| compound | space group | system | theory | remark | electron effective mass [m_e] |
|---|---|---|---|---|---|
| C2HfSi | P63mc | +0.8% biaxial strain in the (0001) plane | DFT (PBE) | - | 0.54 |
| Ba2O6ScTa | P4/mmm | -3.6% biaxial strain in the (001) plane, other dimensions held | DFT (PBEsol) | doubtful | 0.41 |